Formula  Symmetry  Theory  Volume [Å³ per atom]
niobium telluride (NbTe3)  P2_1/m  r2SCAN+rVV10  27.4